| crystal | space group | functional | shear modulus [GPa] | Young's modulus [GPa] | measured |
|---|---|---|---|---|---|
| Nb2Mn | No. 139 | r²SCAN | 75 | 202 | - |
| HfRhGe | Pnma | r²SCAN | 88 | 228 | - |
| ZrNbNi6 | No. 187 | r²SCAN | 86 | 227 | - |
| Na2HfSi2O7 | No. 2 | r2SCAN+rVV10 | 50 | 123 | - |
| ZrMn4Ni15 | No. 123 | r²SCAN | 95 | 244 | - |
| Fe4Pd | No. 69 | r²SCAN | 50 | 137 | - |
| alpha-quartz GeO2 | No. 152 | r2SCAN+rVV10 | 27 | 67 | GeO2 (amorphous, glass): Young's modulus 43.3 GPa; GeO2 (amorphous, vitreous): shear modulus 18.9 GPa (77 K) |
| Sc5GaTe4 | No. 87 | r2SCAN+rVV10 | 41 | 102 | - |